DFT results

Formula & Symmetry & Theory & Average bond length from Mg to its 2 closest atoms [angstrom] \\
\hline
orthorhombic Y4MgCaO8 & Amm2 & r²SCAN & 2.079 \\